RPBE//r2SCAN+rVV10 gives the removal of one surface atom as AlBr3(g) on initially clean RuAl(110) after adsorption of 8.0 Br atoms per nm² (in-plane supercell area: 1.00 nm2) (remark: not checked against measurements; an upper bound; r2SCAN+rVV10's magnetism here may be an artefact) a removal energy at the easiest site found, with any ligands taken from the surface of 1.97 eV.